Calculated properties

MgTaZn2 (Fm-3m) was studied in DFT-PBEsol, where its elastic tensor component C44 equals 68.95 GPa, its unscreened plasma energy averaged over polarisation directions equals 4.921 eV, its directionally averaged resistivity–mean free path product equals 8.164 10⁻¹⁶ Ω m² and its isotropic Poisson ratio (VRH) equals 0.365.
InAl3As3Bi (P3m1) was studied in PET-OMat-S (machine-learned potential), where its elastic tensor component C44 equals 24.50 GPa, its isotropic Poisson ratio (VRH) equals 0.271, its polycrystalline longitudinal elastic wave velocity v_l equals 4.349 km s⁻¹, its shear sound speed (polycrystalline) equals 2.436 km s⁻¹ and its θ_D from elastic constants equals 268.0 K.
Within PET-MAD-S 1.6 (machine-learned potential), Ti3Mo3Ge2Si (P-62m) is found to have an elastic tensor component C44 of 86.17 GPa, an isotropic Poisson ratio (VRH) of 0.301, a polycrystalline longitudinal elastic wave velocity v_l of 6.115 km s⁻¹, a shear sound speed (polycrystalline) of 3.264 km s⁻¹ and a θ_D from elastic constants of 435.9 K.
PbZrO3 (R3c) was studied in DFT-PBEsol, where its elastic tensor component C44 equals 48.79 GPa, its highest Γ-point phonon frequency of the simulation cell equals 772.0 cm^-1, its isotropic Poisson ratio (VRH) equals 0.293, its polycrystalline longitudinal elastic wave velocity v_l equals 4.778 km s⁻¹, its shear sound speed (polycrystalline) equals 2.587 km s⁻¹ and its θ_D from elastic constants equals 354.8 K.
Within SevenNet-0 (machine-learned potential), Ca3AsFBr2 (P4/mmm) is found to have an elastic tensor component C44 of 13.77 GPa, an isotropic Poisson ratio (VRH) of 0.268, a polycrystalline longitudinal elastic wave velocity v_l of 4.567 km s⁻¹, a shear sound speed (polycrystalline) of 2.571 km s⁻¹ and a θ_D from elastic constants of 281.1 K.
Zr4C2AsSe (P-6m2) was studied in PET-MAD-S 1.6 (machine-learned potential), where its elastic tensor component C44 equals 121.6 GPa, its isotropic Poisson ratio (VRH) equals 0.216, its polycrystalline longitudinal elastic wave velocity v_l equals 6.435 km s⁻¹, its shear sound speed (polycrystalline) equals 3.872 km s⁻¹ and its θ_D from elastic constants equals 501.3 K.
Within MACE-MPA-0 (machine-learned potential), Mn2CoAl (P4mm) is found to have an elastic tensor component C44 of 134.8 GPa, an isotropic Poisson ratio (VRH) of 0.210, a polycrystalline longitudinal elastic wave velocity v_l of 5.937 km s⁻¹, a shear sound speed (polycrystalline) of 3.597 km s⁻¹ and a θ_D from elastic constants of 524.8 K.
Within MACE-MPA-0 (machine-learned potential), Ba6MgZnSe8 (R32) is found to have an elastic tensor component C44 of 16.64 GPa, an isotropic Poisson ratio (VRH) of 0.268, a polycrystalline longitudinal elastic wave velocity v_l of 3.576 km s⁻¹, a shear sound speed (polycrystalline) of 2.013 km s⁻¹ and a θ_D from elastic constants of 206.3 K.
Within DFT-PBEsol, BeOsSn (I4mm) is found to have an elastic tensor component C44 of 127.1 GPa, an isotropic Poisson ratio (VRH) of 0.226, a polycrystalline longitudinal elastic wave velocity v_l of 5.182 km s⁻¹, a shear sound speed (polycrystalline) of 3.084 km s⁻¹ and a θ_D from elastic constants of 419.2 K.
Within PET-MAD-S 1.6 (machine-learned potential), PtCu2Zn3 (P4/mmm) is found to have an elastic tensor component C44 of 91.28 GPa, an isotropic Poisson ratio (VRH) of 0.364, a polycrystalline longitudinal elastic wave velocity v_l of 4.012 km s⁻¹, a shear sound speed (polycrystalline) of 1.853 km s⁻¹ and a θ_D from elastic constants of 263.8 K.
Within PET-OMat-S (machine-learned potential), HfNb2Ru3 (P4/mmm) (remark: doubtful: the cell is unstable against strain in DFT) is found to have an elastic tensor component C44 of 69.43 GPa, an isotropic Poisson ratio (VRH) of 0.391, a polycrystalline longitudinal elastic wave velocity v_l of 4.987 km s⁻¹, a shear sound speed (polycrystalline) of 2.111 km s⁻¹ and a θ_D from elastic constants of 279.9 K.
Nb2Co2GaSb (I-42d) was studied in PET-OMat-S (machine-learned potential), where its elastic tensor component C44 equals 68.10 GPa, its isotropic Poisson ratio (VRH) equals 0.293, its polycrystalline longitudinal elastic wave velocity v_l equals 5.713 km s⁻¹, its shear sound speed (polycrystalline) equals 3.090 km s⁻¹ and its θ_D from elastic constants equals 401.3 K.
GaSnO3 (P-31m) was studied in PET-OMat-S (machine-learned potential), where its elastic tensor component C44 equals 25.81 GPa, its isotropic Poisson ratio (VRH) equals 0.314, its polycrystalline longitudinal elastic wave velocity v_l equals 5.388 km s⁻¹, its shear sound speed (polycrystalline) equals 2.805 km s⁻¹ and its θ_D from elastic constants equals 376.4 K.
MgCaTe2 (P4/mmm) was studied in PBEsol+D3, where its elastic tensor component C44 equals 22.92 GPa, its isotropic Poisson ratio (VRH) equals 0.237, its polycrystalline longitudinal elastic wave velocity v_l equals 4.321 km s⁻¹, its shear sound speed (polycrystalline) equals 2.537 km s⁻¹ and its θ_D from elastic constants equals 274.1 K.
SrMoIr (P4/nmm) was studied in PET-OMAD-S (machine-learned potential), where its elastic tensor component C44 equals 26.94 GPa, its isotropic Poisson ratio (VRH) equals 0.312, its polycrystalline longitudinal elastic wave velocity v_l equals 3.670 km s⁻¹, its shear sound speed (polycrystalline) equals 1.918 km s⁻¹ and its θ_D from elastic constants equals 223.3 K.
Within PET-OMAD-S+D3(BJ) (machine-learned potential), CuGaBr4 (I-4) is found to have an elastic tensor component C44 of 16.06 GPa, an isotropic Poisson ratio (VRH) of 0.272, a polycrystalline longitudinal elastic wave velocity v_l of 2.604 km s⁻¹, a shear sound speed (polycrystalline) of 1.456 km s⁻¹ and a θ_D from elastic constants of 163.3 K.
Zr5Zn (P-62m) was studied in PET-MAD-S 1.6 (machine-learned potential), where its elastic tensor component C44 equals 27.48 GPa, its isotropic Poisson ratio (VRH) equals 0.353, its polycrystalline longitudinal elastic wave velocity v_l equals 4.241 km s⁻¹, its shear sound speed (polycrystalline) equals 2.019 km s⁻¹ and its θ_D from elastic constants equals 242.2 K.
Ge9C (R3m) was studied in SevenNet-l3i5 (machine-learned potential), where its elastic tensor component C44 equals 26.28 GPa, its isotropic Poisson ratio (VRH) equals 0.329, its estimated Vickers hardness (empirical correlation) equals 3.855 GPa, its polycrystalline longitudinal elastic wave velocity v_l equals 4.407 km s⁻¹, its shear sound speed (polycrystalline) equals 2.223 km s⁻¹ and its θ_D from elastic constants equals 267.3 K.
Within MACE-MPA-0 (machine-learned potential), Cd4Zn2Al (I4/mmm) (remark: doubtful: it relaxed to a cell whose proportions differ from the given one's by over 8%) is found to have an elastic tensor component C44 of 5.83 GPa, an isotropic Poisson ratio (VRH) of 0.438, a polycrystalline longitudinal elastic wave velocity v_l of 2.723 km s⁻¹, a shear sound speed (polycrystalline) of 0.904 km s⁻¹ and a θ_D from elastic constants of 110.2 K.
Within PET-MAD-S 1.6 (machine-learned potential), Ba2Zn2PSbF2 (P4mm) is found to have an elastic tensor component C44 of 34.45 GPa, an isotropic Poisson ratio (VRH) of 0.264, a polycrystalline longitudinal elastic wave velocity v_l of 4.007 km s⁻¹, a shear sound speed (polycrystalline) of 2.270 km s⁻¹ and a θ_D from elastic constants of 267.5 K.
CoPb2 (I4/mcm) was studied in PET-OMat-S (machine-learned potential), where its elastic tensor component C44 equals 17.54 GPa, its highest Γ-point phonon frequency of the simulation cell equals 126.0 cm^-1, its isotropic Poisson ratio (VRH) equals 0.298, its polycrystalline longitudinal elastic wave velocity v_l equals 2.550 km s⁻¹, its shear sound speed (polycrystalline) equals 1.369 km s⁻¹ and its θ_D from elastic constants equals 162.9 K.
GaB2P2Sb (P3m1) was studied in DFT-PBEsol, where its elastic tensor component C44 equals 72.84 GPa, its isotropic Poisson ratio (VRH) equals 0.206, its estimated Vickers hardness (empirical correlation) equals 11.96 GPa, its polycrystalline longitudinal elastic wave velocity v_l equals 6.791 km s⁻¹, its shear sound speed (polycrystalline) equals 4.133 km s⁻¹ and its θ_D from elastic constants equals 534.8 K.
LiIrS2 (P-3m1) was studied in PET-OMat-S (machine-learned potential), where its elastic tensor component C44 equals 23.88 GPa, its isotropic Poisson ratio (VRH) equals 0.282, its polycrystalline longitudinal elastic wave velocity v_l equals 4.336 km s⁻¹, its shear sound speed (polycrystalline) equals 2.390 km s⁻¹ and its θ_D from elastic constants equals 314.0 K.
FeRhF6 (R-3) was studied in DFT-PBEsol, where its elastic tensor component C44 equals 56.45 GPa, its maximum spin magnetic moment on a single atom equals 3.886 μB, its isotropic Poisson ratio (VRH) equals 0.123, its polycrystalline longitudinal elastic wave velocity v_l equals 4.158 km s⁻¹, its shear sound speed (polycrystalline) equals 2.725 km s⁻¹ and its θ_D from elastic constants equals 384.2 K.
Within MACE-MPA-0 (machine-learned potential), Sc3SiO (P4/mbm) is found to have an elastic tensor component C44 of 57.14 GPa, a highest Γ-point phonon frequency of the simulation cell of 421.8 cm^-1, an isotropic Poisson ratio (VRH) of 0.281, a polycrystalline longitudinal elastic wave velocity v_l of 6.964 km s⁻¹, a shear sound speed (polycrystalline) of 3.845 km s⁻¹ and a θ_D from elastic constants of 503.3 K.
WPdNi2 (I-4m2) was studied in MACE-MPA-0 (machine-learned potential), where its elastic tensor component C44 equals 126.7 GPa, its isotropic Poisson ratio (VRH) equals 0.331, its polycrystalline longitudinal elastic wave velocity v_l equals 5.294 km s⁻¹, its shear sound speed (polycrystalline) equals 2.663 km s⁻¹ and its θ_D from elastic constants equals 377.1 K.
BaAg2Sn (R-3m) was studied in SevenNet-0 (machine-learned potential), where its elastic tensor component C44 equals 12.55 GPa, its isotropic Poisson ratio (VRH) equals 0.336, its polycrystalline longitudinal elastic wave velocity v_l equals 2.837 km s⁻¹, its shear sound speed (polycrystalline) equals 1.411 km s⁻¹ and its θ_D from elastic constants equals 153.3 K.
BaMg2H6 (P4/mmm) was studied in PET-OMAD-S (machine-learned potential), where its elastic tensor component C44 equals 14.14 GPa, its isotropic Poisson ratio (VRH) equals 0.275, its polycrystalline longitudinal elastic wave velocity v_l equals 5.199 km s⁻¹, its shear sound speed (polycrystalline) equals 2.898 km s⁻¹ and its θ_D from elastic constants equals 402.8 K.
Within DFT-PBEsol, Al6PSb5 (P3m1) is found to have an elastic tensor component C44 of 23.84 GPa, an isotropic Poisson ratio (VRH) of 0.278, an estimated Vickers hardness (empirical correlation) of 4.473 GPa, a polycrystalline longitudinal elastic wave velocity v_l of 4.899 km s⁻¹, a shear sound speed (polycrystalline) of 2.715 km s⁻¹ and a θ_D from elastic constants of 297.9 K.
Within DFT-r2SCAN, MgYCu2 (Fm-3m) is found to have an elastic tensor component C44 of 21.19 GPa, an isotropic Poisson ratio (VRH) of 0.362, a polycrystalline longitudinal elastic wave velocity v_l of 4.376 km s⁻¹, a shear sound speed (polycrystalline) of 2.034 km s⁻¹ and a θ_D from elastic constants of 259.7 K.
Within SevenNet-0 (machine-learned potential), BaAuIn2Ge (I4mm) is found to have an elastic tensor component C44 of 8.33 GPa, an isotropic Poisson ratio (VRH) of 0.401, a polycrystalline longitudinal elastic wave velocity v_l of 2.519 km s⁻¹, a shear sound speed (polycrystalline) of 1.023 km s⁻¹ and a θ_D from elastic constants of 114.9 K.
Within SevenNet-0 (machine-learned potential), InSc2AlSb4 (R3m) is found to have an elastic tensor component C44 of 8.10 GPa, an isotropic Poisson ratio (VRH) of 0.405, a polycrystalline longitudinal elastic wave velocity v_l of 3.566 km s⁻¹, a shear sound speed (polycrystalline) of 1.426 km s⁻¹ and a θ_D from elastic constants of 147.8 K.